Simulation summary

| compound | symmetry | functional | remark | E − E(Pmmm) [meV per atom] |
|---|---|---|---|---|
| CsPbI2Br perovskite | P4/mmm | LDA | doubtful: it includes the strain energy of another functional's geometry | 0.65 |
| ordered Mg0.75Zn0.25O | No. 221 | PBE+D3 | - | -0.59 |